According to DFT (PBEsol), substitutional In on the Ti site in rhombohedral BaTiO₃ (1-in-7 replacement) has a unit-cell parameter a of 5.679 angstrom, a unit-cell edge length c of 6.962 angstrom, a doped-site bond distance d_avg, averaged over the 6 nearest neighbours of 2.142 angstrom and a relative change in mean atomic volume of 2.128 %.